DFT results

| Formula | Space group | Method | Result | measured |
|---|---|---|---|---|
| GeO3Ti2 | P4/mmm, No. 123 | r2SCAN+U | density 4.63 g/cm³; energy above competing phases 353 meV/atom; states at Fermi level 0.43 per eV per atom | - |
| scheelite-type yttrium orthovanadate | I41/a, No. 88 | r²SCAN | density 4.78 g/cm³; energy above competing phases 24 meV/atom; cohesive energy 6.63 eV/atom | YVO4 (I41/amd): density = 4.22 g/cm³ (298 K) |
| FeIrSiTi | F-43m, No. 216 | r²SCAN | density 10.38 g/cm³; energy above competing phases 99 meV/atom; cohesive energy 5.99 eV/atom; states at Fermi level 0.28 per eV per atom | - |
| CoO4Sb | I41md, No. 109 | r2SCAN+U | density 6.27 g/cm³ | - |
| IrO4Ti | P21/c, No. 14 | r²SCAN | density 7.99 g/cm³; energy above competing phases 31 meV/atom; cohesive energy 5.97 eV/atom; states at Fermi level 0.24 per eV per atom | - |
| Mg5S2Se3 | R-3m, No. 166 | r²SCAN | density 3.63 g/cm³; energy above competing phases 19 meV/atom; cohesive energy 3.74 eV/atom | - |
| AuInO4Sr | Pnna, No. 52 | r²SCAN | density 7.44 g/cm³; cohesive energy 4.40 eV/atom | - |
| ThC (thorium monocarbide) | R3m, No. 160 | r²SCAN | density 10.48 g/cm³; energy above competing phases 30 meV/atom; cohesive energy 7.16 eV/atom | ThC (NaCl type, Fm-3m): density = 10.67 g/cm³ (X-ray density); ThC (cubic, Fm-3m): cohesive energy = 7.35 eV per atom (atomization energy from thermochemical data at 298 K) |